Simulation summary

| crystal | symmetry | case | theory | remark | result |
|---|---|---|---|---|---|
| rhombohedral AlInSb2 | #160 | at p = 1 GPa | MACE-MPA-0 (machine-learned potential) | without LO-TO splitting | highest zone-center phonon frequency 298 cm-1 |
| CsCdIBr2 | P4/mmm | - | r²SCAN | - | volume 37.0 Å³/atom |
| tetragonal TiSnSr2O6 | #123 | - | SevenNet-l3i5 (machine-learned potential) | - | formation energy -2.66 eV/atom |
| monoclinic Ga6SbBi5 | #8 | -4.5% strain along [010], no Poisson relaxation | GGA-PBEsol | - | mean distance to the nearest neighbour 2.666 Å; shortest distance from Bi to its first shell of neighbours 2.679 Å; longest distance from Bi to its first shell of neighbours 2.716 Å |
| rhombohedral GaBP2 | #160 | - | r²SCAN | - | hole mass (harmonic mean over directions) 0.260 m_e |
| tetragonal Zn2Na2CSe | #99 | under uniaxial strain of -1.2% in the [001] direction | vdW-DF-cx | - | mean electron effective mass 0.12 m_e |
| diantimony trisulfide (Sb2S3) | - | ultrathin sheet, in-plane εxx = εyy = +2% | GGA-PBE | - | energy relative to the unstrained cell 2.517 meV/atom; mean in-plane stress, positive in tension 0.893 N/m |
| triclinic Fe5Li4Sb3O16 | #1 | - | PBE+U | - | lattice constant a 6.115 Å; lattice constant b 6.132 Å; lattice constant c 9.815 Å |
| cubic Si7Ge | #215 | under biaxial strain of +1.2% in the (001) plane | GGA-PBEsol | - | volume 20.6 Å³/atom |
| Ti3P2Se3 | P-62m | - | PET-OMAD-S (machine-learned potential) | - | formation energy -0.77 eV/atom |
| trigonal B2NP | #156 | under uniaxial strain of +3% in the [0001] direction | PET-OMat-S (machine-learned potential) | without LO-TO splitting | highest zone-center phonon frequency 871 cm-1 |
| cubic AuPtEu2 | #225 | - | GGA-PBEsol | - | net magnetic moment 3.45 μB/atom |
| tetragonal WTa3Si4C8 | #119 | - | PET-OMAD-S (machine-learned potential) | - | formation energy 0.21 eV/atom |
| tetragonal Zr4CN2 | #139 | under uniaxial strain of +3% in the [110] direction | GGA-PBEsol | - | density of states within about 0.2 eV of the Fermi level 0.526 states/eV per atom; energy relative to the unstrained cell 9.222 meV/atom; uniaxial stress, positive in tension 7.210 GPa |
| cubic perovskite caesium cadmium fluoride | #221 | - | GGA-PBE | - | static dielectric constant 9.6 |
| tetragonal SbGaAl2N4 | #111 | - | GGA-PBEsol | - | density of states within about 0.2 eV of the Fermi level 0.300 states/eV per atom |